DFT results

| Compound | Symmetry | System | Theory | Remark | Result |
|---|---|---|---|---|---|
| U1 V2 | #227 | - | HSE06 hybrid DFT | - | density of states within about 0.4 eV of the Fermi level 1.199 states/eV per atom |
| ordered Zr<sub>0.5</sub>Ti<sub>0.5</sub>TaSi<sub>4</sub> | #38 | neutral H in an interstitial position (H<sub>i</sub>), 36-atom supercell | HSE12 | - | density of states within about 0.4 eV of the Fermi level 0.322 states/eV per atom |
| Ag2 Ba1 Bi2 | #2 | Pb substituting for Ag (PbAg) (6-fold site), substituted fraction x = 1/12 | DFT (PBEsol) | - | density of states within about 0.4 eV of the Fermi level 0.327 states/eV per atom |
| Ti1 W2 | #227 | - | DFT-LDA | - | density of states within about 0.4 eV of the Fermi level 0.551 states/eV per atom |
| In3BiTe2 | I4/mmm | Ga substituting for In (next to 4 Bi and 2 Te), 1 in 15 | DFT (PBEsol) | - | density of states within about 0.4 eV of the Fermi level 0.361 states/eV per atom |
| NbNi7 | P-6m2 | neutral Nb-on-Ni antisite (site 3 of 3), 24-atom cell | TASK | doubtful: the average over energy may be far from the value at the Fermi level itself, and can even change the other way | density of states within about 0.4 eV of the Fermi level 0.953 states/eV per atom |
| Hf2 Zn1 | #139 | Ti substituting for Hf (TiHf), substituted fraction x = 1/18 | N12 | - | density of states within about 0.4 eV of the Fermi level 0.747 states/eV per atom |
| Nb3 Rh1 | #123 | W substituting for Nb (WNb) (next to 8 Nb), substituted fraction x = 1/24 | vdW-DF3-opt1 | - | density of states within about 0.4 eV of the Fermi level 0.919 states/eV per atom |
| ScPd2Ag | P4/mmm | Cd substituting for Ag, 1 in 8 | vdW-DF3-opt1 | - | density of states within about 0.4 eV of the Fermi level 0.667 states/eV per atom |
| In1 Ir2 Ti2 | #127 | - | HSEsol | - | density of states within about 0.4 eV of the Fermi level 0.495 states/eV per atom |
| Ag1 Al3 Ge2 Y3 | #157 | neutral Ge vacancy (VGe), 27-atom supercell | HSE06 hybrid DFT | - | density of states within about 0.4 eV of the Fermi level 0.353 states/eV per atom |
| UB2C | R-3m | S substituting for C, 1 in 6 | r2SCAN meta-GGA | - | density of states within about 0.4 eV of the Fermi level 0.587 states/eV per atom; spin polarisation near the Fermi level 39.36 %; net spin moment of the cell 11.32 μB; largest spin moment on one atom 2.062 μB |